formula & case & theory & remark & smallest distance between an chlorine atom and any iridium atom [Å] & net atomic charge of the Cl solute from Bader analysis [e] & normal expansion relative to the clean grain boundary [Å] \\
\hline
Cl impurity in a Σ7 [-111](321) symmetric tilt boundary of FCC Ir & substituted for Ir, areal solute concentration 3.62 atoms/nm² & r²SCAN & the solute changed the boundary's structure & 2.36 & -0.33 & 0.10 \\